1. monoclinic TiIn₂F₈ in C2/m, #12: r²SCAN+U+rVV10 electron DOS effective mass 0.88 m₀, effective density of states at the conduction band edge at 300 K 2.1e+19 cm^-3, gap to the next-higher conduction band 0.59 eV, hole mass 1.6 m₀, m_dh* 4.5 m₀, VB effective density of states at 300 K 2.4e+20 cm^-3
2. ScPd5B in P4/mmm: r2SCAN average imaginary part of the interband relative permittivity (800–2500 nm) 22
3. PtCu4Zn5 in P4/mmm: r2SCAN ε_2 at 0.5 eV excluding the intraband (Drude) term 85, ε_2 at 0.75 eV excluding the intraband (Drude) term 34, ε_2 at 1 eV excluding the intraband (Drude) term 17, ε_2 at 1.25 eV excluding the intraband (Drude) term 13, ε_2 at 1.5 eV excluding the intraband (Drude) term 12, ε_2 at 2 eV excluding the intraband (Drude) term 5.0
4. tetragonal ordered LaRh₂In₀.₅Ga₁.₅ in P4̄m2, #115: r2SCAN ω_p 3.79 eV, rms Fermi velocity ⟨v_F²⟩^(1/2) 5.07 ×10⁵ m/s, resistivity–mean free path product (ρλ) 17.9 ×10⁻¹⁶ Ω m², min. plasma freq. 2.88 eV, maximum Drude plasma frequency 4.17 eV, ρλ along the most favorable axis 14.6 ×10⁻¹⁶ Ω m²
5. TlYSnBr6 in P-31c: r²SCAN+rVV10 energy above the convex hull 38 meV atom⁻¹, cohesive energy 3.53 eV per atom, mass density 4.52 g/cc, formation enthalpy with spin-orbit coupling -1.392 eV per atom
6. monoclinic MoFe₄Sr₅O₁₅ in C2/m, #12: r²SCAN+U electron effective mass along [010] 0.64 m₀, m_e* (19° from [100]) 0.66 m₀, effective mass of electrons at an angle of 19° to the normal of the ab plane 1.4 m₀
7. tetragonal Ni₄VNb₄P₄ in I4/m, #87: r2SCAN bulk modulus B 230 GPa
8. trigonal RuRhNiO₆ in P3̄1c, #163: HSE06 size of the largest magnetic moment inside any nickel atomic sphere 1.69 μB, size of the largest magnetic moment inside any ruthenium atomic sphere 1.45 μB, size of the largest magnetic moment inside any rhodium atomic sphere 0.69 μB, size of the largest magnetic moment inside any oxygen atomic sphere 0.35 μB
9. hexagonal ZnHf₅Sb₃ in P6₃/mcm, #193: r2SCAN bulk modulus B 129 GPa
10. tetragonal GaIrY₂ in P4/mmm, #123: r2SCAN g(E_F) 0.43 per eV per atom
11. ThCr2Si2-type Co₂SrP₂ in I4/mmm, #139: r2SCAN bulk modulus B 91 GPa
12. orthorhombic Au₅Cu₆Ge in Immm, #71: r2SCAN g(E_F) 0.27 per eV per atom